We ran optB86b-vdW on monoclinic Ta3VFe4P4 (Pm, monoclinic) (remark: doubtful: it includes the strain energy of another functional's geometry) and found that its energy of mixing ΔE_mix (reference states: VFeP and TaFeP, both in space group Pnma) is 4.366 meV atom⁻¹.